Calculated properties

[r2SCAN meta-GGA] Cs2H2SSe (Pm) (remark: without LO-TO splitting): highest zone-center phonon frequency = 2656 cm⁻¹
[vdW-DF3-opt1] F6InLa (Fm-3m), +2% (001) biaxial strain (remark: without LO-TO splitting): highest zone-center phonon frequency = 552 cm⁻¹
[PET-OMat-S (machine-learned potential)] As4Ga5P (Imm2) (remark: without LO-TO splitting): highest zone-center phonon frequency = 339 cm⁻¹
[r2SCAN meta-GGA] Ag2Br4Zn (I-4) (remark: without LO-TO splitting): highest zone-center phonon frequency = 209 cm⁻¹
[DFT (PBEsol)] CrIn2O8Sb (Cmmm), constrained to the MoIn2SbO8 lattice (remark: without LO-TO splitting): highest zone-center phonon frequency = 697 cm⁻¹
[r2SCAN meta-GGA] Ga4Sb2SnTe (I-42m), at 2 GPa (remark: without LO-TO splitting): highest zone-center phonon frequency = 248 cm⁻¹
[r2SCAN meta-GGA] SrCuSn2Si (I4mm) (remark: without LO-TO splitting): highest zone-center phonon frequency = 319 cm⁻¹
[r2SCAN meta-GGA] BaCdMgTe3 (Cmcm) (remark: without LO-TO splitting): highest zone-center phonon frequency = 276 cm⁻¹
[DFT (PBEsol)] Pb4SSe2Te (P4/mmm), -1% biaxial strain in the (001) plane (remark: without LO-TO splitting): highest zone-center phonon frequency = 179 cm⁻¹
[HSE06 hybrid DFT] S2SnSr (R-3m), constrained to the SrPbS2 lattice (remark: without LO-TO splitting): highest zone-center phonon frequency = 237 cm⁻¹
[DFT (PBEsol)] As2Pd (C2/c) (remark: without LO-TO splitting): highest zone-center phonon frequency = 268 cm⁻¹
[DFT (PBEsol)] AuIn2Ti (P4/mmm) (remark: without LO-TO splitting): highest zone-center phonon frequency = 227 cm⁻¹